DFT results

orthorhombic LiSi<sub>2</sub>N<sub>3</sub> (space group No. 36)
functional: DFT (r2SCAN)
upper bound on the theoretical polarization switching field: 64.2 MV/cm